Simulation summary

crystal  space group  system  functional  remark  result
Y₄Ag₂InGa(112̄0) surface  R3̄m, #166  7.7 Å film  DFT-r2SCAN  -  surface energy 1.08 J m-2
HfRhNiZn(100) surface  I4̄m2, #119  10.1 Å film  optB86b-vdW  doubtful: it includes the strain energy of another functional's geometry  surface energy 2.18 J m-2
Ir₄Ni₂Pd₃  Immm, #71  -  r2SCAN-L  doubtful: it includes the strain energy of another functional's geometry  mixing enthalpy with respect to I4/mmm Ir₄Ni₅ and I4/mmm Ir₄Pd₅ 30.67 meV atom⁻¹
Ti4InC2P  P-6m2  (11-20) surface, 4.7 Å film  TASK  -  calculated E_gap 0.00 eV